{"formula": "HfO2 (amorphous, bare surface)", "case": "reaction SiMe3(NMe2) → SiMe3* + NMe2* (SiMe3(NMe2) = (dimethylamino)trimethylsilane), lateral cell area 1.19 nm², under 10 Pa of gas", "xc": "transition-state theory on HSE06-D3(BJ)//r²SCAN+rVV10", "remark": "r2SCAN+rVV10 missed its lab check on sticking probabilities; a lower path may exist; one patch of a glass that a learned potential made", "Arrhenius activation energy of the reaction from the adsorbed state (250 °C) [eV]": 0.79, "log10 of the rate constant of the reaction from the adsorbed state in s⁻¹ (250 °C)": 3.6, "log10 of the reverse rate constant in s⁻¹ (250 °C)": -6.2, "log10 of the reaction probability per collision (250 °C)": 0.0}
{"formula": "amorphous SiO2 with 4.1 OH per nm²", "case": "reaction O-H* + HfCl4 → O-HfCl3* + HCl at a full inhibitor layer of benzotriazole (bound by benzotriazole + OH* → C6H4N3* + H2O; 2.1 per nm²), less one molecule per cell,, 1.45 nm² cell, gas at 10 Pa", "xc": "transition-state theory on HSE06-D3(BJ)//r²SCAN+rVV10", "remark": "not checked against measurements; one patch of a glass that a learned potential made; the reference layer relaxed to a lower form; the slab has a lower form; with estimated vibrations", "Arrhenius activation energy of the reaction from the adsorbed state (250 °C) [eV]": 1.26, "log10 of the rate constant of the reaction from the adsorbed state in s⁻¹ (250 °C)": 1.0, "log10 of the reverse rate constant in s⁻¹ (250 °C)": 11.0, "log10 of the reaction probability per collision (250 °C)": -2.5}
{"formula": "non-crystalline Al2O3 with 7.2 surface OH groups per square nanometer", "case": "reaction [CH3O3S]* + MoCl5 → Cl* + [CH3O3S]MoCl4 at a full inhibitor layer of methanesulfonic acid (bound by MeSO3H + OH* → CH3SO3* + H2O; 3.6 per nm²), lateral cell area 1.11 nm², under 10 Pa of gas", "xc": "transition-state theory on rev-vdW-DF2//r²SCAN+rVV10", "remark": "not checked against measurements; from a constrained structure, not a true saddle; one patch of a glass that a learned potential made; the slab has a lower form; the true top may be higher; with estimated vibrations", "Arrhenius activation energy of the reaction from the adsorbed state (400 °C) [eV]": 1.24, "log10 of the rate constant of the reaction from the adsorbed state in s⁻¹ (400 °C)": 3.9, "log10 of the reaction probability per collision (400 °C)": -9.8}
{"formula": "amorphous Si3N4 with 4.3×10¹⁴ cm⁻² NH2 and 4.3×10¹⁴ cm⁻² NH", "case": "reaction [C2H3O2]* + Mo(PhEt)2 → [C2H3O2]Mo(PhEt)* + PhEt (Mo(PhEt)2 = bis(ethylbenzene)molybdenum) at a full inhibitor layer of acetic acid (bound by AcOH + NH2* → C2H3O2* + NH3; 4.3 per nm²), less one molecule per cell,, lateral cell area 1.16 nm², under 10 Pa of gas", "xc": "transition-state theory on HSE06-D3(BJ)//r²SCAN+rVV10", "remark": "not checked against measurements; from a constrained structure, not a true saddle; its edge-sharing tetrahedra may be unusually reactive; one patch of a glass that a learned potential made; the constraint may raise the top; the slab has a lower form; with estimated vibrations", "Arrhenius activation energy of the reaction from the adsorbed state (250 °C) [eV]": 2.12, "log10 of the rate constant of the reaction from the adsorbed state in s⁻¹ (250 °C)": -8.8, "log10 of the reaction probability per collision (250 °C)": -17.7}
{"formula": "clean Si0.5Ge0.5(100)-p(2×2) with buckled dimers", "case": "reaction SiH4 → SiH3* + H*, lateral cell area 1.22 nm², under 10 Pa of gas", "xc": "transition-state theory on HSE06-D3(BJ)//r²SCAN+rVV10", "remark": "r2SCAN+rVV10 missed its lab check on sticking probabilities; a lower path may exist; one random arrangement of the alloy", "Arrhenius activation energy of the reaction from the adsorbed state (250 °C) [eV]": 0.46, "log10 of the rate constant of the reaction from the adsorbed state in s⁻¹ (250 °C)": 7.7, "log10 of the reverse rate constant in s⁻¹ (250 °C)": -5.6, "log10 of the reaction probability per collision (250 °C)": -2.6}
{"formula": "clean W(110) surface", "case": "reaction HfCp2Cl2 → C10H9Cl2Hf* + H* (by C-H scission; HfCp2Cl2 = dichlorobis(cyclopentadienyl)hafnium) at a full inhibitor layer of bis(dimethylamino)dimethylsilane (bound by SiMe2(NMe2)2 → SiC4H12N* + C2H6N*; 1.3 per nm²), lateral cell area 1.48 nm², under 10 Pa of gas", "xc": "transition-state theory on rev-vdW-DF2//r²SCAN+rVV10", "remark": "not checked against measurements; the inhibitors move aside, over an unknown barrier; with estimated vibrations", "Arrhenius activation energy of the reaction from the adsorbed state (250 °C) [eV]": 1.29, "log10 of the rate constant of the reaction from the adsorbed state in s⁻¹ (250 °C)": -0.4, "log10 of the reverse rate constant in s⁻¹ (250 °C)": 3.4, "log10 of the reaction probability per collision (250 °C)": -16.0}
{"formula": "clean (001) surface of C54-type TiSi2", "case": "reaction Ru(tmm)(CO)3 → Ru(tmm)(CO)2* + CO* (Ru(tmm)(CO)3 = tricarbonyl(trimethylenemethane)ruthenium) at a full inhibitor layer of 3-hexyne (bound by hexyne → C6H9* + H*; 2.6 per nm²), lateral cell area 1.57 nm², under 10 Pa of gas", "xc": "transition-state theory on r²SCAN+rVV10", "remark": "not checked against measurements; an unconfirmed saddle; the slab has a lower form; with estimated vibrations", "Arrhenius activation energy of the reaction from the adsorbed state (250 °C) [eV]": 1.51, "log10 of the prefactor of the reaction from the adsorbed state in s⁻¹ (250 °C)": 11.4, "log10 of the rate constant of the reaction from the adsorbed state in s⁻¹ (250 °C)": -3.1, "log10 of the reverse rate constant in s⁻¹ (250 °C)": 4.9, "log10 of the forward rate per site in s⁻¹, ignoring the reverse reaction (250 °C)": -12.4}
{"formula": "clean Mo(110) surface", "case": "reaction thiophene → C4H4S* (with its ring open), lateral cell area 1.12 nm², under 10 Pa of gas", "xc": "transition-state theory on r²SCAN+rVV10", "remark": "this method missed its lab check on sticking probabilities; the saddle may be that of another motion", "Arrhenius activation energy of the reaction from the adsorbed state (250 °C) [eV]": 0.08, "log10 of the prefactor of the reaction from the adsorbed state in s⁻¹ (250 °C)": 12.6, "log10 of the rate constant of the reaction from the adsorbed state in s⁻¹ (250 °C)": 11.8, "log10 of the reverse rate constant in s⁻¹ (250 °C)": -2.8, "log10 of the reaction probability per collision (250 °C)": 0.0}
{"formula": "TiN(111):NH (one NH in each N site of the next layer to grow)", "case": "reaction N-H* + SiMe3(NMe2) → N-SiMe3* + HNMe2 (SiMe3(NMe2) = (dimethylamino)trimethylsilane), lateral cell area 0.93 nm², under 10 Pa of gas", "xc": "transition-state theory on r²SCAN+rVV10", "remark": "this method missed its lab check on sticking probabilities", "Arrhenius activation energy of the reaction from the adsorbed state (250 °C) [eV]": 2.60, "log10 of the prefactor of the reaction from the adsorbed state in s⁻¹ (250 °C)": 9.2, "log10 of the rate constant of the reaction from the adsorbed state in s⁻¹ (250 °C)": -15.9, "log10 of the reverse rate constant in s⁻¹ (250 °C)": -16.1, "log10 of the reaction probability per collision (250 °C)": -28.1}
{"formula": "bare Cu(111)", "case": "reaction Hf(NMe2)4 → C8H23HfN4* + H* (by C-H scission; Hf(NMe2)4 = tetrakis(dimethylamido)hafnium) at a full inhibitor layer of thiophene (bound by thiophene → C4H3S* + ½ H2; 4.7 per nm²), 1.48 nm² cell, gas at 10 Pa", "xc": "transition-state theory on optB88-vdW//r²SCAN+rVV10", "remark": "not checked against measurements; an unconfirmed saddle; the inhibitors move aside, over an unknown barrier; with estimated vibrations", "Arrhenius activation energy of the reaction from the adsorbed state (250 °C) [eV]": 1.92, "log10 of the rate constant of the reaction from the adsorbed state in s⁻¹ (250 °C)": -8.6, "log10 of the reaction probability per collision (250 °C)": -21.8}
{"formula": "non-crystalline Ta2O5 with 4.7 surface OH groups per square nanometer", "case": "reaction [C2H3O2]H* + Ru(EtCp)2 → [C2H3O2]Ru(EtCp)* + EtCpH (Ru(EtCp)2 = bis(ethylcyclopentadienyl)ruthenium) at a full inhibitor layer of acetic acid (bound by AcOH + OH* → C2H3O2* + H2O; 3.9 per nm²), lateral cell area 1.27 nm², under 10 Pa of gas", "xc": "transition-state theory on r²SCAN+rVV10", "remark": "not checked against measurements; one patch of a glass that a learned potential made; the reference layer relaxed to a lower form; the slab has a lower form; with estimated vibrations", "Arrhenius activation energy of the reaction from the adsorbed state (250 °C) [eV]": 1.65, "log10 of the prefactor of the reaction from the adsorbed state in s⁻¹ (250 °C)": 13.8, "log10 of the rate constant of the reaction from the adsorbed state in s⁻¹ (250 °C)": -2.0, "log10 of the reverse rate constant in s⁻¹ (250 °C)": 7.1, "Arrhenius activation energy of desorption of the gaseous product (250 °C) [eV]": 0.77, "log10 of the prefactor of desorption of the gaseous product in s⁻¹ (250 °C)": 15.0}
{"formula": "hydroxylated ZrO2(-111) in the monoclinic phase, with 4.5 bridging OH/nm²", "case": "reaction O-H* + Zr(NMe2)4 → O-Zr(NMe2)3* + HNMe2 (Zr(NMe2)4 = tetrakis(dimethylamido)zirconium) at a full inhibitor layer of acetic acid (bound by AcOH + OH* → C2H3O2* + H2O; 4.5 per nm²), less one molecule per cell,, lateral cell area 1.33 nm², under 10 Pa of gas", "xc": "transition-state theory on ωB97M-V//r²SCAN+rVV10", "remark": "not checked against measurements; an unconfirmed saddle; with estimated vibrations", "Arrhenius activation energy of the reaction from the adsorbed state (250 °C) [eV]": 0.07, "log10 of the rate constant of the reaction from the adsorbed state in s⁻¹ (250 °C)": 12.4, "log10 of the reverse rate constant in s⁻¹ (250 °C)": 8.8, "log10 of the reaction probability per collision (250 °C)": 0.0}
{"formula": "clean Ru(0001) surface", "case": "reaction Ru(tmm)(CO)3 → C7H5O3Ru* + H* (by C-H scission; Ru(tmm)(CO)3 = tricarbonyl(trimethylenemethane)ruthenium) at a full inhibitor layer of butylamine (bound by BuNH2 → C4H10N* + ½ H2; 2.5 per nm²), lateral cell area 1.57 nm², under 10 Pa of gas", "xc": "transition-state theory on rev-vdW-DF2//r²SCAN+rVV10", "remark": "not checked against measurements; the inhibitors move aside, over an unknown barrier; with estimated vibrations", "Arrhenius activation energy of the reaction from the adsorbed state (250 °C) [eV]": 0.38, "log10 of the rate constant of the reaction from the adsorbed state in s⁻¹ (250 °C)": 8.8, "log10 of the reverse rate constant in s⁻¹ (250 °C)": 9.0, "log10 of the reaction probability per collision (250 °C)": -4.8}